Simulation summary

Compound & Case & Theory & ω_1 (harmonic, 3 modes in ascending order) [1/cm] & ω_2 (harmonic, 3 modes in ascending order) [1/cm] & ω_3 (harmonic, 3 modes in ascending order) [1/cm] \\
\hline
gaseous ReOBr⁻ & doublet, anion of: bromooxorhenium & ωB97X-D3(BJ) & 21 & 220 & 1024 \\